DFT results

compound	case	method	remark	result
Zn2SnO4 (P4122), with 12.5% of Sn replaced by Mo (1.5 × 10^21 cm^-3)	neutral dopants in a periodic supercell, undoped r2SCAN lattice parameters, without SOC	HSE06 on r2SCAN geometries	not checked against measurements	CB group velocity divided by that of the pristine host, corrected for supercell folding and taken at the level one electron per impurity atom would reach 0.91; Bloch character of the unfolded conduction band at the filling level for one electron per dopant atom 84 %; fraction of conduction-band weight on molybdenum at the level one electron per dopant would fill to 8.1 %; projected weight of the undoped conduction band on the atom to be replaced, at the level one electron per dopant would reach 3.0 %
Al-substituted CdTe (F-43m, 1.56% Al occupancy on the Cd site, 2.3×10²⁰ cm⁻³)	periodic doping, neutral charge state, lattice vectors held at pristine r2SCAN+rVV10 values, SOC off	r2SCAN	not checked against measurements	ratio of doped to pristine band group velocity at the Fermi level, with supercell folding corrected for 0.99; spectral weight of the unfolded band at the Fermi surface 94 %; Al-projected weight of the band at E_F 2.0 %; fraction of the band on the replaced host atom prior to doping, at the Fermi surface 0.7 %
Se-substituted GaSb (F-43m, 1.56% Se occupancy on the Sb site, 2.7×10²⁰ cm⁻³)	periodic doping, neutral charge state, lattice vectors held at pristine r2SCAN+rVV10 values, SOC off	r2SCAN	not checked against measurements	ratio of doped to pristine band group velocity at the Fermi level, with supercell folding corrected for 0.98; spectral weight of the unfolded band at the Fermi surface 96 %; Se-projected weight of the band at E_F 3.5 %; fraction of the band on the replaced host atom prior to doping, at the Fermi surface 0.8 %
rutile GeO2 (P42/mnm) with a 6.25% Ta fraction on the Ge sublattice (2.2×10²¹ cm⁻³)	neutral dopants in a periodic supercell, undoped r2SCAN lattice parameters, without SOC	TASK on r2SCAN geometries	not checked against measurements	CB group velocity divided by that of the pristine host, corrected for supercell folding and taken at the level one electron per impurity atom would reach 0.98; Bloch character of the unfolded conduction band at the filling level for one electron per dopant atom 90 %; fraction of conduction-band weight on tantalum at the level one electron per dopant would fill to 1.8 %; projected weight of the undoped conduction band on the atom to be replaced, at the level one electron per dopant would reach 3.5 %
Si3Ge (P-4m2) with Sn on 1.04% of the Si sites (3.8×10²⁰ cm⁻³)	ordered alloy, periodic array of neutral dopants, site beside 2 Si and 2 Ge, at the undoped r2SCAN lattice, site symmetry mm2, no spin-orbit coupling	TASK on r2SCAN geometries	not checked against measurements; another form is close in energy, and other methods may prefer it	CB group velocity divided by that of the pristine host, corrected for supercell folding and taken at the level one electron per impurity atom would reach 1; Bloch character of the unfolded conduction band at the filling level for one electron per dopant atom 99 %; fraction of conduction-band weight on tin at the level one electron per dopant would fill to 0.8 %; projected weight of the undoped conduction band on the atom to be replaced, at the level one electron per dopant would reach 0.7 %
Y-substituted InAs (F-43m, 3.12% Y occupancy on the In site, 5.6×10²⁰ cm⁻³)	periodic doping, neutral charge state, lattice vectors held at pristine r2SCAN+rVV10 values, SOC off	TASK on r2SCAN geometries	not checked against measurements	CB group velocity divided by that of the pristine host, corrected for supercell folding and taken at the level one electron per impurity atom would reach 0.96; Bloch character of the unfolded conduction band at the filling level for one electron per dopant atom 89 %; fraction of conduction-band weight on yttrium at the level one electron per dopant would fill to 1.4 %; projected weight of the undoped conduction band on the atom to be replaced, at the level one electron per dopant would reach 1.8 %
α-Ga2O3 (R-3c) with Si/(Si+Ga) = 6.25% (2.6×10²¹ cm⁻³)	neutral dopants in a periodic supercell, undoped r2SCAN lattice parameters, without SOC	TASK on r2SCAN geometries	not checked against measurements	ratio of doped to pristine band group velocity at the Fermi level, with supercell folding corrected for 0.98; spectral weight of the unfolded band at the Fermi surface 96 %; Si-projected weight of the band at E_F 1.2 %; fraction of the band on the replaced host atom prior to doping, at the Fermi surface 3.3 %
ZnO (P63mc) with Mn on 1.39% of the Zn sites (5.9×10²⁰ cm⁻³)	periodic array of neutral dopants, at the undoped r2SCAN lattice, no spin-orbit coupling	r2SCAN	not checked against measurements	CB group velocity divided by that of the pristine host, corrected for supercell folding and taken at the level one electron per impurity atom would reach 1; Bloch character of the unfolded conduction band at the filling level for one electron per dopant atom 99 %; fraction of conduction-band weight on manganese at the level one electron per dopant would fill to 0.7 %; projected weight of the undoped conduction band on the atom to be replaced, at the level one electron per dopant would reach 0.6 %